hybrid DFT (HSE06) gives interstitial Li in wurtzite BeO (space group P63mc) (remark: a lower state may be missing; this method missed its lab check on levels) a spectral width of the emission at T = 300 K (h⁺ capture, initial q = 0) of 1.26 eV. hybrid DFT (HSE06) gives P_F in alpha-CaF2 a spectral width of the emission at T = 300 K (e⁻ capture, initial q = +2) of 1.09 eV. DD-RSH-CAM predicts that Y on Al's site in α-AlF3 (space group R-3c) has a spectral width of the emission at T = 300 K (e⁻ capture, initial q = +1) of 1.03 eV. DD-RSH-CAM predicts that Mg_Ga in alpha-Ga2O3 (remark: a charge may not be stable; this method missed its lab check on levels) has a spectral width of the emission at T = 300 K (e⁻ capture, initial q = 0) of 0.79 eV. hybrid DFT (HSE06) gives Pb_Al in B3 AlAs (remark: a lower state may be missing; this method missed its lab check on levels) a spectral width of the emission at T = 300 K (h⁺ capture, initial q = 0) of 0.29 eV. hybrid DFT (HSE06) predicts that B_Si in beta-Si3N4 (space group P63/m, #176) (remark: not checked against measurements) has a spectral width of the emission at T = 300 K (e⁻ capture, initial q = 0) of 0.70 eV. DD-RSH-CAM predicts that Re_C in β-SiC has a spectral width of the emission at T = 300 K (e⁻ capture, initial q = +2) of 0.37 eV. hybrid DFT (HSE06) predicts that interstitial Ta in ScAl7N8 (space group Cm) (an ordered alloy) (remark: a lower state may be missing; this method missed its lab check on levels) has a spectral width of the emission at T = 300 K (h⁺ capture, initial q = +2) of 0.58 eV. hybrid DFT (HSE06) predicts that W_i in cubic perovskite SrTiO3 (remark: a lower state may be missing; an unsure finite-size correction; this method missed its lab check on levels) has a spectral width of the emission at T = 300 K (h⁺ capture, initial q = +5) of 0.64 eV. hybrid DFT (HSE06) gives N_O in m-HfO2 (4e site, 3 Hf + 1 O neighbors, mean distance 2.19 Å) (remark: not checked against measurements) a spectral width of the emission at T = 300 K (e⁻ capture, initial q = 0) of 0.70 eV. DD-RSH-CAM predicts that Cl_O in B-Ta2O5 (Wyckoff position 4e, coordinated by 2 Ta at 1.91 Å on average) (remark: this method missed its lab check on levels) has a spectral width of the emission at T = 300 K (h⁺ capture, initial q = 0) of 0.64 eV. DD-RSH-CAM gives Na_Mg in MgO (space group Fm-3m, #225) (remark: a lower state may be missing; this method missed its lab check on levels) a spectral width of the emission at T = 300 K (e⁻ capture, initial q = 0) of 0.81 eV. DD-RSH-CAM gives La_B in BN (space group F-43m, #216) (remark: not converged with the cell's size) a spectral width of the emission at T = 300 K (e⁻ capture, initial q = +1) of 0.60 eV. hybrid DFT (HSE06) gives Br on O's site in HfZrO4 (space group P-1) (an ordered alloy, on the 2i site with 1 Hf + 2 Zr + 1 O neighbours at a mean 2.20 Å) (remark: this method missed its lab check on levels) a spectral width of the emission at T = 300 K (h⁺ capture, initial q = 0) of 0.58 eV. DD-RSH-CAM gives B_Al in normal spinel MgAl2O4 a spectral width of the emission at T = 300 K (e⁻ capture, initial q = +1) of 0.87 eV. DD-RSH-CAM predicts that interstitial Cu in wurtzite CdS (space group P63mc) (remark: a lower state may be missing; this method missed its lab check on levels) has a spectral width of the emission at T = 300 K (e⁻ capture, initial q = +2) of 0.38 eV. hybrid DFT (HSE06) predicts that Mg_i in diamond (C) (remark: the carriers may be the host's own; a lower state may be missing; this method missed its lab check on levels) has a spectral width of the emission at T = 300 K (h⁺ capture, initial q = 0) of 0.45 eV. hybrid DFT (HSE06) gives Mo_Y in bixbyite Y2O3 (Wyckoff 8a site, 6-fold coordinated by O, mean neighbour distance 2.28 Å) a spectral width of the emission at T = 300 K (e⁻ capture, initial q = +2) of 0.73 eV. hybrid DFT (HSE06) predicts that interstitial H in ceria (CeO2) (space group Fm-3m) (remark: not checked against measurements) has a spectral width of the emission at T = 300 K (h⁺ capture, initial q = 0) of 0.58 eV. DD-RSH-CAM predicts that Au_Zr in ZrO2 (space group Pca21, #29) has a spectral width of the emission at T = 300 K (h⁺ capture, initial q = -2) of 0.74 eV. DD-RSH-CAM predicts that F_i in Dy2O3 (space group Ia-3, #206) (remark: a lower state may be missing; this method missed its lab check on levels) has a spectral width of the emission at T = 300 K (e⁻ capture, initial q = 0) of 0.70 eV. DD-RSH-CAM gives Ru_i in B-Nb2O5 (space group C2/c, #15) (remark: a lower state may be missing; this method missed its lab check on levels) a spectral width of the emission at T = 300 K (h⁺ capture, initial q = +3) of 0.70 eV. hybrid DFT (HSE06) gives Br_S in 2H-WS2 (space group P63/mmc, #194) (remark: this method missed its lab check on levels) a spectral width of the emission at T = 300 K (h⁺ capture, initial q = 0) of 0.29 eV. DD-RSH-CAM predicts that Fe_Al in corundum (Al2O3) (remark: this method missed its lab check on levels) has a spectral width of the emission at T = 300 K (h⁺ capture, initial q = -1) of 0.81 eV.